Computed values

| Compound | Symmetry | Functional | Remark | Result |
|---|---|---|---|---|
| CdLa$_2$PbO$_6$ | R3, rhombohedral | MACE-MPA-0 (machine-learned potential) | - | c$_{44}$ 31.80 GPa; VRH Poisson's ratio 0.339; aggregate compressional wave velocity V$_P$ 4.332 km/s; isotropic aggregate V$_S$ 2.137 km/s; θ$_D$ from elastic constants 284.1 K |
| Sr4As2N | I4/mmm | PBEsol | - | c$_{44}$ 23.31 GPa; VRH Poisson's ratio 0.275; aggregate compressional wave velocity V$_P$ 4.213 km/s; isotropic aggregate V$_S$ 2.345 km/s; θ$_D$ from elastic constants 258.0 K |
| CsK2AsO4 | I-42m | MACE-MPA-0 (machine-learned potential) | - | c$_{44}$ 11.78 GPa; VRH Poisson's ratio 0.358; aggregate compressional wave velocity V$_P$ 3.601 km/s; isotropic aggregate V$_S$ 1.693 km/s; θ$_D$ from elastic constants 204.5 K |
| SrLaPd2Sb2 | P-3m1 | PET-OMat-S (machine-learned potential) | - | c$_{44}$ 22.61 GPa; VRH Poisson's ratio 0.343; aggregate compressional wave velocity V$_P$ 3.649 km/s; isotropic aggregate V$_S$ 1.784 km/s; θ$_D$ from elastic constants 199.4 K |
| BaLa$_2$Ag$_3$ | P4/mmm, tetragonal | PET-OMat-S (machine-learned potential) | - | c$_{44}$ 13.72 GPa; VRH Poisson's ratio 0.317; aggregate compressional wave velocity V$_P$ 2.887 km/s; isotropic aggregate V$_S$ 1.495 km/s; θ$_D$ from elastic constants 159.8 K |
| InGeBiS | P3m1, trigonal | PET-OMAD-S+D3(BJ) (machine-learned potential) | - | c$_{44}$ 20.71 GPa; VRH Poisson's ratio 0.295 |
| LaCuO$_2$ | P6$_3$/mmc, hexagonal | PBEsol | - | c$_{44}$ 9.97 GPa; maximum zone-centre phonon frequency ω$_{max}$ of the modelled cell 712.3 cm⁻¹; VRH Poisson's ratio 0.390 |
| Ti$_6$CO$_2$ | P$\bar{3}$1m, trigonal | MACE-MPA-0 (machine-learned potential) | - | c$_{44}$ 86.99 GPa; VRH Poisson's ratio 0.314; aggregate compressional wave velocity V$_P$ 8.100 km/s; isotropic aggregate V$_S$ 4.216 km/s; θ$_D$ from elastic constants 607.6 K |
| RbZnSb | P6$_3$/mmc, hexagonal | SevenNet-0+D3(BJ) (machine-learned potential) | - | c$_{44}$ 7.10 GPa; VRH Poisson's ratio 0.322; aggregate compressional wave velocity V$_P$ 2.744 km/s; isotropic aggregate V$_S$ 1.406 km/s; θ$_D$ from elastic constants 147.1 K |
| Ni3Co4Ge2 | P-3m1 | r²SCAN | doubtful | c$_{44}$ 57.22 GPa; VRH Poisson's ratio 0.352; aggregate compressional wave velocity V$_P$ 5.399 km/s; isotropic aggregate V$_S$ 2.580 km/s; θ$_D$ from elastic constants 385.8 K |
| InGaBi2 | P3m1 | PBEsol | - | c$_{44}$ 13.89 GPa; VRH Poisson's ratio 0.327; aggregate compressional wave velocity V$_P$ 2.842 km/s; isotropic aggregate V$_S$ 1.442 km/s; θ$_D$ from elastic constants 147.3 K |
| MgCu$_2$GeTe$_4$ | I$\bar{4}$2m, tetragonal | PBEsol | - | c$_{44}$ 25.84 GPa; VRH Poisson's ratio 0.334; aggregate compressional wave velocity V$_P$ 3.756 km/s; isotropic aggregate V$_S$ 1.874 km/s; θ$_D$ from elastic constants 206.4 K |
| Na$_2$SiSO$_6$ | R3, rhombohedral | SevenNet-0 (machine-learned potential) | - | c$_{44}$ 36.37 GPa; VRH Poisson's ratio 0.277; aggregate compressional wave velocity V$_P$ 7.533 km/s; isotropic aggregate V$_S$ 4.184 km/s; θ$_D$ from elastic constants 643.1 K |
| ordered Ba$_{0.5}$Sr$_{0.5}$CaSi$_{0.75}$Ge$_{0.25}$ | I4mm, tetragonal | PET-OMAD-S (machine-learned potential) | - | c$_{44}$ 13.76 GPa; VRH Poisson's ratio 0.263; aggregate compressional wave velocity V$_P$ 3.993 km/s; isotropic aggregate V$_S$ 2.264 km/s; θ$_D$ from elastic constants 237.2 K |
| AgIn$_3$P$_2$Te$_2$ | P$\bar{4}$m2, tetragonal | LDA | - | c$_{44}$ 26.94 GPa; VRH Poisson's ratio 0.340; aggregate compressional wave velocity V$_P$ 3.930 km/s; isotropic aggregate V$_S$ 1.934 km/s; θ$_D$ from elastic constants 212.3 K |
| TaPt | P4/nmm, tetragonal | PET-OMat-S (machine-learned potential) | - | c$_{44}$ 112.8 GPa; VRH Poisson's ratio 0.340 |
| HfPd$_2$Mn | I4/mmm, tetragonal | PET-OMat-S (machine-learned potential) | - | c$_{44}$ 76.39 GPa; VRH Poisson's ratio 0.292; aggregate compressional wave velocity V$_P$ 3.890 km/s; isotropic aggregate V$_S$ 2.106 km/s; θ$_D$ from elastic constants 277.1 K |
| YZnAsO | R$\bar{3}$m, rhombohedral | MACE-MPA-0 (machine-learned potential) | - | c$_{44}$ 41.82 GPa; VRH Poisson's ratio 0.288; aggregate compressional wave velocity V$_P$ 5.078 km/s; isotropic aggregate V$_S$ 2.770 km/s; θ$_D$ from elastic constants 351.3 K |
| ScHfAuZn | P4mm, tetragonal | PBEsol | - | c$_{44}$ 64.42 GPa; direction-averaged ω$_p$ 3.577 eV; in-plane Drude plasma frequency 3.735 eV; free-carrier plasma energy in the c direction 3.237 eV; ρ$_{0λ}$ averaged over transport directions 13.61 10⁻¹⁶ Ω m²; basal-plane ρλ 12.65 10⁻¹⁶ Ω m² |
| GaNbO$_4$ | I4$_1$md, tetragonal | PET-MAD-S 1.6 (machine-learned potential) | - | c$_{44}$ 94.59 GPa; VRH Poisson's ratio 0.303; aggregate compressional wave velocity V$_P$ 7.719 km/s; isotropic aggregate V$_S$ 4.103 km/s; θ$_D$ from elastic constants 616.1 K |
| VNb$_2$ | I4/mmm, tetragonal | HSE06 | - | c$_{44}$ -11.46 GPa |
| LiNaMoO$_4$ | I$\bar{4}$, tetragonal | SevenNet-0 (machine-learned potential) | - | c$_{44}$ 12.09 GPa; VRH Poisson's ratio 0.354; aggregate compressional wave velocity V$_P$ 3.813 km/s; isotropic aggregate V$_S$ 1.815 km/s; θ$_D$ from elastic constants 237.3 K |
| YInGa2N4 | P3m1 | PET-OMat-S (machine-learned potential) | - | c$_{44}$ 35.02 GPa; VRH Poisson's ratio 0.317; aggregate compressional wave velocity V$_P$ 5.852 km/s; isotropic aggregate V$_S$ 3.028 km/s; θ$_D$ from elastic constants 413.9 K |
| HfAg$_5$ | P4/mmm, tetragonal | MACE-MPA-0 (machine-learned potential) | - | c$_{44}$ 51.39 GPa; VRH Poisson's ratio 0.385; aggregate compressional wave velocity V$_P$ 3.301 km/s; isotropic aggregate V$_S$ 1.429 km/s; θ$_D$ from elastic constants 181.1 K |